DFT results

Q: What does r²SCAN+rVV10 give for Mg2HgZnTe3S (space group Cm) (remark: doubtful: it includes the strain energy of another functional's geometry)?
A: The mixing enthalpy with respect to I-42m Mg2HgZnS4 and I-42m Mg2HgZnTe4 is 17.97 meV per atom.